hydroxylated m-ZrO$_2$($\bar{1}$11) slab with 4.5 bridge-bonded OH per nm² of surface, N atom (in C4H11N2Zr; bonded to 2 C and Zr, and to Zr of the surface) of the adsorbed product of the step O-Zr(NMe2)3* → O-Zr(NMe2)(NMeCH2)* + HNMe2 (earlier: Zr(NMe2)4 binds at O-H and loses NMe2 as HNMe2), at a coverage of 0.75/nm²; r2SCAN+rVV10 (remark: the product may have lower forms); r(N-C): 1.46 Å; r(N-Zr): 2.16 Å; N(adsorbate)-Zr(surface) bond distance: 2.58 Å; vertical distance above the highest heavy atom of the adsorbate-free surface: 1.1 Å
pristine p(2×2)-reconstructed Ge(100) with buckled dimers, N atom (bonded to 3 C, and to Ge of the surface) of intact adsorbed NMe3, at a coverage of 0.78/nm²; r2SCAN+rVV10; r(N-C): 1.48 Å; N(adsorbate)-Ge(surface) bond distance: 2.13 Å; vertical distance above the highest heavy atom of the adsorbate-free surface: 1.4 Å
clean Rh(111), N atom (bonded to 2 C and Hf, and to Rh of the surface; one of 2 alike) of intact adsorbed HfCp(NMe2)3, at a coverage of 1.01/nm²; r2SCAN+rVV10 (remark: partly dissociated, with a bond stretched by over 18%); r(N-C): 1.46 Å; r(N-Hf): 2.13 Å; N(adsorbate)-Rh(surface) bond distance: 2.16 Å; vertical distance above the highest heavy atom of the adsorbate-free surface: 2.3 Å